Calculated properties

DFT-PBEsol run on monoclinic FeCo2Ni2 in C2/m finished: net magnetic moment μ = 1.41 μ_B/atom